## GaHf4C3 [P63/mmc], B_C center (site 2 of 2), substitution level 1/18
DFT (r2SCAN) results
ΔE_sub: 1.36 eV

## N5S5Cl [C2/c], I_Cl center, substitution level 1/4
rVV10 results
ΔE_sub: 0.58 eV

## ordered Ba0.5Sr0.25Ca0.25 [P4/mmm], La_Sr center, substitution level 1/8
rMS-RPBEl results
remark: doubtful: it includes the strain energy of another functional's geometry
ΔE_sub: 0.59 eV

## Ga3In4P7 [R3m], Si_P center (site 7 of 7), substitution level 1/21
hybrid DFT (HSE06) results
ΔE_sub: 2.11 eV

## Fe5USi3 [P4/mmm], As_Si center (8-fold site), substitution level 1/12
DFT-PBEsol results
remark: doubtful
ΔE_sub: 0.94 eV

## IrN2 [P21/c], Si_Ir center, substitution level 1/12
DFT (r2SCAN) results
ΔE_sub: -1.20 eV

## akimotoite (MgSiO3), Sb_Mg center, substitution level 1/14
hybrid DFT (HSE06) results
ΔE_sub: 9.26 eV

## WNb3Si2C6 [P3m1], Ta_Nb center (site 1 of 3), substitution level 1/9
DFT (LDA) results
remark: doubtful: it includes the strain energy of another functional's geometry
ΔE_sub: -0.17 eV

## SnZr2HfS8 [P3m1], Cl_S center (site 1 of 8), substitution level 1/24
r2SCAN+D3(BJ) results
remark: doubtful
ΔE_sub: 0.00 eV

## tau-AlMn [P4/mmm], Bi_Mn center, substitution level 1/16
TM results
remark: doubtful: it includes the strain energy of another functional's geometry
ΔE_sub: 3.45 eV

## Rh3W [P63/mmc], Zr_W center, substitution level 1/6
PET-MAD-S 1.6 (machine-learned potential) results
ΔE_sub: -2.09 eV

## Ga6Te5Se, Ge_Ga center (site 2 of 6) in a sheet, substitution level 1/18
MACE-MPA-0 (machine-learned potential) results
ΔE_sub: 0.86 eV

## CuAu-type InCuS2, Mn_Cu center, substitution level 1/8
DFT (r2SCAN) results
ΔE_sub: -0.10 eV

## Ti2C [I41/amd], V substituting for Ti, 1 in 16
BEEF-vdW results
ΔE_sub: 0.47 eV

## Au2MgCaBa [I-4m2], Zn_Mg center, substitution level 1/5
DFT (r2SCAN) results
ΔE_sub: 0.12 eV

## Co4GaAl3 [Pmmm], Ge substituting for Al (site 2 of 2), 1 in 12
DFT (r2SCAN) results
ΔE_sub: 1.28 eV

## cinnabar-type HgTe, scandium dopant on a mercury site, 1 of 12 replaced
PET-OMat-S (machine-learned potential) results
ΔE_sub: -1.83 eV

## LiCuIn2Se4 [I-42m], Cd substituting for In, 1 in 8
DFT-PBEsol results
ΔE_sub: 0.64 eV

## Ba4As [R-3m], Rb_Ba center (12-fold site), substitution level 1/28
DFT-PBEsol results
ΔE_sub: -0.04 eV

## Ti2Ge [P4/nmm], Hf substituting for Ti (5-fold site), 1 in 16
hybrid DFT (HSE06) results
ΔE_sub: -0.22 eV

## SnAl2CdO6 [P-3m1], Ag_Cd center, substitution level 1/4
DFT (LDA) results
remark: doubtful: it includes the strain energy of another functional's geometry
ΔE_sub: 2.47 eV

## TiAl3-type Pt3V, Pd_Pt center (site 1 of 2), substitution level 1/24
BEEF-vdW results
remark: doubtful: it includes the strain energy of another functional's geometry
ΔE_sub: 0.12 eV

## Y4AsSe3 [Pm-3m], La_Y center (next to 2 As and 4 Se), substitution level 1/16
hybrid DFT (HSE06) results
ΔE_sub: -0.13 eV

## Cd4S3Se [C2/m], Cl substituting for S (site 2 of 2), 1 in 12
DFT (r2SCAN) results
ΔE_sub: -0.64 eV